DFT results

Task: estimate the PBEsol+D3(BJ) result for Cd2Mg6Se9Te3Zn4 in Pm, no. 6.
Answer: direction-averaged hole mass mh (harmonic mean) 0.346 m_0

Task: estimate the DFT-PBEsol result for AgSbS2 in Pnma (+0.5% biaxial strain in the (010) plane) (remark: doubtful).
Answer: conduction-band effective mass 0.33 m_0

Q: What does r2SCAN+D3(BJ) give for C9H5N in P-1, no. 2 (+0.75% (001) biaxial strain)?
A: The conduction-band effective mass is 2.05 m_0.

Measurements on unstrained NiMn (L1_0, P4/mmm) find a band gap of 0 eV (a metal, no gap).
Q: What does v2-sregTM give for B2 NiMn in Pm-3m (+2% uniaxial strain along [001])?
A: The calculated energy gap is 0.00 eV.